Ti2TaVSi4 in Pmmm, +2.4% uniaxial strain along [100] by rSCAN -> mean density of states in a window of roughly ±0.2 eV centred on E$_F$ 0.549 states/eV per atom
MoSi$_4$V$_2$Zr in Pmm2, at the lattice parameters of HfZrV$_2$Si$_4$ by TPSS -> mean density of states in a window of roughly ±0.2 eV centred on E$_F$ 0.720 states/eV per atom
HfMoN$_4$W$_2$ in P$\bar{3}$m1, biaxial ε$_∥$ = -1.5%, (10$\bar{1}$0) plane by DFT-PBE -> mean density of states in a window of roughly ±0.2 eV centred on E$_F$ 0.357 states/eV per atom, strain energy per atom 10.58 meV atom⁻¹, avg. in-plane stress (+ = tension) -10.61 GPa
HfSi$_4$Ti$_3$ in Pmmm, [001]–[100] shear strain: +6.75% by PW91 -> mean density of states in a window of roughly ±0.2 eV centred on E$_F$ 0.553 states/eV per atom
HfSe2 in P63/mmc by DFT-PBEsol (remark: doubtful) -> mean density of states in a window of roughly ±0.2 eV centred on E$_F$ 0.179 states/eV per atom
HfSeTe in P$\bar{6}$m2 by PBE+D3(BJ) -> mean density of states in a window of roughly ±0.2 eV centred on E$_F$ 0.352 states/eV per atom
NiAs-type PtBi in P63/mmc by DFT-r2SCAN -> mean density of states in a window of roughly ±0.2 eV centred on E$_F$ 0.460 states/eV per atom, mean carrier speed at the Fermi energy 9.102 10⁵ m/s
NbSi$_4$Zr$_3$ in Pmmm by DFT-PBEsol -> mean density of states in a window of roughly ±0.2 eV centred on E$_F$ 0.467 states/eV per atom
AgPb$_3$ in Pm$\bar{3}$m by DFT-PBE -> mean density of states in a window of roughly ±0.2 eV centred on E$_F$ 0.583 states/eV per atom, Voigt–Reuss–Hill shear modulus 9.81 GPa, Young's modulus (Voigt–Reuss–Hill average) 27.43 GPa, elastic constant C$_{11}$ 52.47 GPa, elastic constant C$_{12}$ 40.62 GPa, elastic constant C$_{44}$ 13.76 GPa
hcp elemental cadmium by DFT-PBEsol -> mean density of states in a window of roughly ±0.2 eV centred on E$_F$ 0.214 states/eV per atom, mean carrier speed at the Fermi energy 14.48 10⁵ m/s
ZrTe2, sheet by DFT (LDA) -> mean density of states in a window of roughly ±0.2 eV centred on E$_F$ 0.341 states/eV per atom
AlGaNSb in P3m1 by DFT-PBEsol -> mean density of states in a window of roughly ±0.2 eV centred on E$_F$ 0.375 states/eV per atom